## silicon(IV) selenide [P2₁/c, monoclinic]
r2SCAN+rVV10 results
volumetric mass density: 3.65 g cm⁻³
energy above the convex hull of competing phases: -500 meV per atom
E_coh: 3.91 eV atom⁻¹
experiment: SiSe2 (Ibam): density = 3.65 g/cm³; SiSe2 (phase not stated): cohesive energy = 3.61 eV per atom (heats of formation)

## NaPd₃Si₂ [Imm2, orthorhombic]
r2SCAN meta-GGA results
volumetric mass density: 6.76 g cm⁻³
energy above the convex hull of competing phases: -68 meV per atom
E_coh: 4.42 eV atom⁻¹
density of states at the Fermi energy: 0.20 per eV per atom
experiment: density = 6.68 g/cm³ (orthorhombic, directly measured, not X-ray density)

## BiSbTe₃ [P2/m, monoclinic]
r2SCAN+rVV10 results
volumetric mass density: 6.97 g cm⁻³
energy above the convex hull of competing phases: 0 meV per atom
E_coh: 2.77 eV atom⁻¹

## ZnPdF6 [R-3]
r2SCAN+rVV10 results
volumetric mass density: 5.08 g cm⁻³
energy above the convex hull of competing phases: -80 meV per atom
E_coh: 3.36 eV atom⁻¹
experiment: density = 4.9 g/cm³ (LiSbF6 type, X-ray)